Computed values

DFT (r2SCAN) predicts that a (001) slab of tetragonal NaAlSi (P4/nmm, No. 129) has a surface energy of 0.3 J/m².